Computed values

Compound; Space group; Case; Theory; Remark; Result
Fe4CoIr7; Cmmm, no. 65; -; DFT (r2SCAN); not the ground state; bulk elastic modulus 258 GPa
La8Ag2Al; C2/m, no. 12; -; PET-OMAD-S (machine-learned potential); -; min. optical phonon freq. at Γ (imag. as negative) 17.60 cm⁻¹
La6AlBi; P4/mmm, no. 123; -; r2SCAN+SOC; -; N(E) within ~0.4 eV of E_F 1.176 states/eV per atom
CaScSe2; P4/mmm; -; DFT (PBEsol); -; Debye temperature Θ_D from the average sound velocity 365.7 K
PtNi3(100) surface; I4/mmm, no. 139; 5.4 Å film; r2SCAN+rVV10; doubtful: it includes the strain energy of another functional's geometry; surface energy σ 2.76 J m⁻²
HfTi2V2N5; I4/mmm; Zr substituting for Hf, 1 in 5; hybrid DFT (HSE06); doubtful: the cells may differ in a second way, such as a distortion that only some of them made, so their differences needn't come from the stated change; N(E) within ~0.4 eV of E_F 0.241 states/eV per atom
RuRhZnSn(110) surface; F-43m, no. 216; 6.5 Å film; HISS+SOC; -; calculated VBM–CBM gap 0.00 eV
AgCd2AlTe4; I-42m, no. 121; Bi_Te, 1 in 16; rVV10; doubtful: it includes the strain energy of another functional's geometry; substitution energy E_sub 1.65 eV
TaTiNi10; C2/m; -; AM05; doubtful: it includes the strain energy of another functional's geometry; enthalpy of formation -0.28 eV per atom
La3Sc2Ge3; P63/mcm, no. 193; Hf_Sc, 1 in 8; r2SCAN+SOC; doubtful: it includes the strain energy of another functional's geometry; substitution energy E_sub 0.82 eV
BaRh2In(11-20) surface; R-3m, no. 166; 11.5 Å film; DFT (PBEsol); -; N(E) within ~0.2 eV of E_F 0.664 states/eV per atom
V4N5; I4/m, no. 87; -; AM05; doubtful: it includes the strain energy of another functional's geometry; enthalpy of formation -1.28 eV per atom
Sr2Pt3NiAl4; P-4m2, no. 115; neutral Al_Sr, 30-atom cell; DFT (r2SCAN); -; "mean outward displacement of first-shell atoms from the defect site -0.043 angstrom; maximum host-atom displacement Δr_max 0.158 angstrom"
Mg2Au4AgAl(11-20) surface; R-3m, no. 166; 11.4 Å film; DFT (PBEsol); -; surface energy σ 1.00 J m⁻²
Mg4RhAu2Ag; R-3m; (11-20) surface, 6.8 Å film; DFT (PBEsol); doubtful; N(E) within ~0.2 eV of E_F 0.411 states/eV per atom
scheelite-type barium tungstate; I41/a, no. 88; Mg_W, 12.5% Mg; TASK; -; "total magnetic moment per cell 4 μ_B; largest single-site spin moment (m_max) 0.780 μ_B"